Computed values

Q: What does rev-vdW-DF2 give for the band of the twist of SiH2 bonded to Cl and Sn (one mode per cell) at the reacting site after the step SiH2Cl2(g) → SiH2Cl* + Cl* (at the two atoms of one dimer (bare Si and bare Sn)) on Si(001)-2×1 with adsorbed H on all spectator sites (slab model with a cell area of 2.4 nm²) (remark: not checked against measurements; the product may have lower forms)?
A: The infrared intensity (per cell, field normal to the surface) is 0.3 km/mol.

Task: estimate the rev-vdW-DF2 result for the band of the Si-O stretch of OH bonded to Si (mixed with the motion of the slab's own bonds; the higher in wavenumber of 2 such; one mode per cell) at the reacting site after the step O-H* + Mo(NtBu)2(NMe2)2 → O-Mo(NtBu)2(NMe2)* + HNMe2 on α-cristobalite SiO2(101) with 4.9 single silanols per nm² (1.6 nm² cell) (remark: not checked against measurements; the product may have lower forms).
Answer: infrared intensity (per cell, field normal to the surface) 61 km/mol